Computed values

Compound  Symmetry  Case  Functional  Result
In3GaTeSeS2  Pm  -  TASK  hole effective mass mh* harmonically averaged over directions 0.537 m₀
CsCl-type RuSi  Pm-3m  Pb_Si defect, 1 in 16  HSE06  substitutional energy 4.21 eV
Cd5SSeTe3  Cm  -  PET-OMat-S (machine-learned potential)  shear modulus (VRH average) 14.34 GPa; Hill Young's modulus EH 38.32 GPa; Poisson's ratio (Hill) 0.336; longitudinal sound velocity vl (polycrystalline) 3.291 km s⁻¹; polycrystalline transverse sound velocity 1.637 km s⁻¹; Debye temperature (elastic) 170.9 K
AlHf2B6  P6/mmm  -  r²SCAN  lattice parameter a 5.350 angstrom; unit-cell edge length c 3.424 angstrom; crystallographic density Dx 8.780 g/cm3; mean nearest-neighbor separation 2.001 angstrom; shortest interatomic contact 1.766 angstrom